{"formula": "non-crystalline Al2O3 with 7.2 surface OH groups per square nanometer", "case": "H2O adsorbed on a full inhibitor layer of ethanol (bound by EtOH + OH* → C2H5O* + H2O; 5.4 per nm²), surface cell area 1.11 nm², p = 10 Pa", "xc": "transition-state theory on r2SCAN+rVV10", "remark": "this method missed its lab check on layers' densities and losses; one patch of a glass that a learned potential made; the reference surface relaxed to a lower form; the slab has a lower form", "log10 of the fractional coverage of physisorbed or chemisorbed intact molecules in equilibrium with the gas at 250 °C, not counting reactions": -4.1}
{"formula": "non-crystalline SiO2 with 4.1 surface OH groups per square nanometer", "case": "trichloro(cyclopentadienyl)hafnium adsorbed on a full inhibitor layer of (dimethylamino)trimethylsilane (bound by SiMe3(NMe2) + H* → SiC3H9* + C2H7N; 2.8 per nm²), less one molecule per cell,, surface cell area 1.45 nm², p = 10 Pa", "xc": "transition-state theory on r2SCAN+rVV10", "remark": "not checked against measurements; one patch of a glass that a learned potential made; the slab has a lower form; with estimated vibrations", "log10 of the fractional coverage of physisorbed or chemisorbed intact molecules in equilibrium with the gas at 250 °C, not counting reactions": -7.6}
{"formula": "Ru(0001) (clean surface)", "case": "RuO4 adsorbed on a full inhibitor layer of methanethiol (bound by MeSH → CH3S* + ½ H2; 6.3 per nm²), less one molecule per cell,, surface cell area 1.57 nm², p = 10 Pa", "xc": "transition-state theory on r2SCAN+rVV10", "remark": "not checked against measurements; the inhibitors move aside, over an unknown barrier; with estimated vibrations", "log10 of the fractional coverage of physisorbed or chemisorbed intact molecules in equilibrium with the gas at 250 °C, not counting reactions": 0.0}
{"formula": "AlN(0001) with 0.75 ML NH2 + 0.25 ML NH3 on the surface Al atoms", "case": "tetrakis(dimethylamido)molybdenum adsorbed, surface cell area 1.00 nm², p = 10 Pa", "xc": "transition-state theory on rev-vdW-DF2//r2SCAN+rVV10", "remark": "not checked against measurements; the polar slab has an unscreened field", "log10 of the fractional coverage of physisorbed or chemisorbed intact molecules in equilibrium with the gas at 250 °C, not counting reactions": -8.8}